Calculated properties

Crystal; Case; Method; Remark; Areal density of H(film)–N(electrode) contacts [per nm²]; Shortest distance from a film hydrogen atom to an electrode nitrogen atom [Å]; Average H(film)–N(electrode) contact distance [Å]; Areal density of O(film)–Ti(electrode) contacts [per nm²]; Shortest distance from a film oxygen atom to an electrode titanium atom [Å]; Average O(film)–Ti(electrode) contact distance [Å]
MFM capacitor at V = 0 (film: Pca21 Hf₀.₅Zr₀.₅O₂ (001), both electrodes: TiN (111) with N termination); 8 cation planes thick, ordered alloy, rock-salt TiN strained to fit the film, abrupt single-domain model, polarization counted from cubic fluorite, with 1/2 O added and 1/2 H added for each outermost cation at its top interface, polarized away from the top interface, at the interface that the polarization points away from; r2SCAN+rVV10; "not checked against measurements; an electrode reconstructed; the film reconstructed here"; 2.5; 1.04; 1.04; 18.9; 1.84; 2.07